Computed values

Crystal, System, Method, Remark, E_seg relative to the middle of the film (negative means favorable) [eV per Zn]
free-standing (001) slab of monoclinic (P21/c) Hf0.5Zr0.5O2 with 6 cation layers, "Hf and Zr in alternate planes, 2×1 cell, bare, doped with 1 Zn for Hf and 1 O vacancy per 53 Å² cell, dopants in the second cation layer at the face with the lower vacuum level before doping", PBEsol on r2SCAN+rVV10 geometries, the same calculation in r2SCAN+rVV10 missed its lab check, -0.666